DFT results

We ran r²SCAN-D4/SMD//B3LYP-D4 with 12 explicit outer waters on the aqueous acid–base equilibrium [Sb(C4H4O6)(OH)(H2O)2] ⇌ [Sb(C4H3O6)(OH)(H2O)]⁻ + H⁺ + H2O (ligand, in any protonation state: L-tartrate) (remark: the same calculation in ωB97M-V/SMD missed its lab check; the method's mean absolute error on like measurements is 2.6 log units) and found that its pKa at 25 °C is 2.0. When Mn on Hf's site in HfSiO4 in I41/amd (in its lowest form at each charge) is calculated with r²SCAN (remark: the supercell may bias an open shell's anisotropy; not checked against measurements), the lowest principal value of the elastic dipole (positive if it expands the crystal) (charge -1, Fermi level at the valence band top) is -9.2 eV, the middle principal value of the elastic dipole (positive if it expands the crystal) (charge -1, Fermi level at the valence band top) is -5.5 eV and the highest principal value of the elastic dipole (positive if it expands the crystal) (charge -1, Fermi level at the valence band top) is 3.7 eV. We ran r²SCAN on an O atom (bonded to 2 In and 1 Ga; 2.58 Å from the defect) at an O vacancy holding one H (charge +1; as H on metal; the missing O was bonded to 1 In and 2 Ga; nearest metals Ga at 1.7 Å, Ga at 1.9 Å, In at 2.2 Å, Ga at 3.4 Å and In at 3.4 Å) in amorphous 1:4:1 indium-gallium-zinc oxide (remark: not checked against measurements; a learned potential made the glass; without the cell's charged background, about 0.2 eV higher per unit of positive charge; with the core hole its sign may differ) and found that its initial-state O 1s binding-energy shift (relative to its element's mean in the defect-free film) is -0.19 eV and its initial-state O 1s binding-energy shift (relative to the same atom without the defect) is 0.47 eV. We ran RPBE//rev-vdW-DF2 on the reaction Al(CH3CH(CH2)CH3)(hfac)* → Al(hfac)* + CH3CH(CH2)CH3* on Al-terminated θ-CuAl2(001) (hfac: hexafluoroacetylacetonate) and found that its activation barrier from the adsorbed reactant is 1.06 eV. We ran ωB97M-V//ωB97X-D3(BJ) on the gas-phase dissociative electron attachment e⁻ + InMe(NH2) → In(NH2) + CH3⁻ (remark: not checked against measurements) and found that its thermochemical threshold energy at 0 K is 0.76 eV. When a Zn atom (with a share of the trapped electrons; neighbours O at 1.94, 2.06 and 2.33 Å; nearest metal Zn at 2.44 Å; 2.71 Å from the defect) at interstitial H (charge -1; as a hydroxyl; nearest metals Zn at 2.2 Å, Zn at 2.4 Å, Zn at 2.4 Å, In at 2.6 Å and Zn at 2.7 Å) in amorphous In-Zn oxide (In:Zn = 1:3) is calculated with r²SCAN (remark: a learned potential made the glass; it may ionize in a larger cell; metals trap two of the electrons, and in HSE06 such forms are almost never as stable as charge +1; includes a lasting rearrangement of the glass), the gain of s electrons in the atom's sphere (relative to the same atom without the defect) is 0.07. We ran r²SCAN+SOC on Li2AgIn in F-43m (remark: not checked against measurements) and found that its product ρλ of resistivity and mean free path (constant mean free path) is 9.83 ×10⁻¹⁶ Ω m². We ran r²SCAN (VASP) on interstitial Na at the intrinsic stacking fault on (111) in InSb in F-43m (charge state +1) and found that its Bader charge of Na (on the lowest site in the fault) is 0.8 e, its shortest Na-Sb distance (on the lowest site in the fault) is 3.133 Å, its Bader charge of Na (far from the fault) is 0.8 e and its shortest Na-In distance (far from the fault) is 3.025 Å. When a Zn atom (neighbours O at 1.87, 1.95 and 1.97 Å; nearest metal In at 2.98 Å; 2.03 Å from the defect) at an O vacancy (charge +1; the missing O was bonded to 1 In, 1 Ga and 1 Zn; nearest metals In at 1.8 Å, Zn at 2.0 Å, Ga at 2.8 Å, In at 3.6 Å and Zn at 4.0 Å) in InGaZnO4 (amorphous, low density, 4.75 g/cm³) is calculated with r²SCAN (remark: a learned potential made the glass; this form is never the stable one in HSE06), the net s spin on the atom (in its PAW sphere) is 0.008 electrons, the net p spin on the atom (in its PAW sphere) is 0.024 electrons and the net d spin on the atom (in its PAW sphere) is 0.016 electrons. We ran GGA-PBEsol on rutile TiO2 with 2 Al_Ti and 1 V_O per 8-f.u. cell ((001) film, biaxial strain ε = -2%, minimum-energy configuration among those sampled, Cm space group, ideal rutile coordinates with a ≤ b) (remark: not checked against measurements) and found that its lattice constant a is 4.458 Å, its lattice constant b is 4.458 Å, its lattice constant c is 2.990 Å, its volume per formula unit is 29.70 Å³ and its largest deviation of a cell angle from 90° is 1.9 degrees. When interstitial O at the asymmetric 48.9° grain boundary (1 -4 0)/(-10 -2 7) (Σ51) in bcc Mo (site ranked 1 of 121 from the most stable by a learned potential, 0.81 solute atoms per nm²) is calculated with RPBE (remark: not checked against measurements), the segregation energy from its most stable site in bulk Mo (negative if bound) is -2.75 eV. We ran GGA-PBEsol on the band of the Al-O stretch of OH bonded to two Al (mixed with the motion of the slab's own bonds; 2 modes per cell) at the reacting site after the step O-H* + O-HfCl3* → (O)2HfCl2* + HCl (earlier: HfCl4 binds at O-H and loses Cl as HCl) on hydroxylated α-Al2O3(0001) slab bearing 15.3 bridging OH per square nanometer of surface (slab model with a cell area of 1.4 nm²) (remark: the product may have lower forms) and found that its mean length of the stretching bonds is 1.825 Å. When an ordered monolayer of the sulfonic acid C6H6O3S (R-SO3H → RSO3* + H*, R = phenyl, H* on a surface anion) on bare (001) surface of the monoclinic polymorph of WO3 (Γ = 3.69 molecules nm⁻², 2/cell) is calculated with rev-vdW-DF2 (remark: this kind of calculation missed its lab check; such tilts were far too large; protons moved, so the layer isn't quite the equation's product), the mean tilt of the tails from the surface normal is 28.5 degrees. We ran HISS on one added water molecule (whole or as two hydroxyls) in amorphous In-Zn oxide (In:Zn = 1:2) (Fermi level at the conduction band minimum, against water vapour) (remark: a learned potential made the glass; not checked against measurements, and a related check on crystals missed; without dispersion) and found that its standard deviation over sites beside voids of the formation energy (charge 0, as two hydroxyls) is 0.40 eV and its standard deviation over sites beside voids of the formation energy (charge 0, as a whole molecule) is 0.32 eV. We ran transition-state theory on optB88-vdW//r²SCAN+rVV10 on HfCl4 adsorbed on a full inhibitor layer of HCOOH (bound by HCOOH + OH* → CHO2* + H2O; 6.7 per nm²), less one molecule per cell, on amorphous HfO2 with 6.7×10¹⁴ OH/cm² (supercell area 1.19 nm², p_gas = 10 Pa) (remark: not checked against measurements; one patch of a glass that a learned potential made; with estimated vibrations) and found that its log10 of the equilibrium fractional coverage by the intact molecule, ignoring reactions (250 °C) is -2.0. When Al(C2H5)Br(ads) on Al3Ti(110) with Al termination is calculated with rev-vdW-DF2 (remark: this method missed its lab check), the formation energy (against Al(s), HBr(g), CH4(g) and H2(g)) is -1.00 eV.